{"formula": "ordered Ga0.125Al0.875P", "sg": "P-42m", "case": "silicon incorporated on the aluminum sublattice (Si_Al) (site 2 of 4), 1-in-14 replacement", "xc": "DFT-PBEsol", "computed widest gap near the Fermi level [eV]": 1.260, "computed gap between filled and empty levels [eV]": 0.000}
{"formula": "La6RuSn2", "sg": "P-62m", "xc": "r²SCAN+SOC", "density of states within about 0.2 eV of the Fermi level [states/eV per atom]": 1.068}
{"formula": "Ni5Al3", "sg": "Cmmm", "case": "gold incorporated on the nickel sublattice (Au_Ni) (next to 6 Al and 6 Ni), 1-in-20 replacement", "xc": "DFT (r2SCAN)", "lattice constant a [Å]": 6.659, "lattice constant b [Å]": 7.420, "lattice constant c [Å]": 3.755, "mean distance from the doped site to its 12 nearest neighbours [Å]": 2.621, "change in volume per atom [%]": 2.254}
{"formula": "In7GaSe5S3", "case": "tin incorporated on the indium sublattice (Sn_In) (site 1 of 7) in a sheet, 1-in-14 replacement", "xc": "hybrid DFT (HSE06)", "computed widest gap near the Fermi level [eV]": 1.686, "computed gap between filled and empty levels [eV]": 0.000}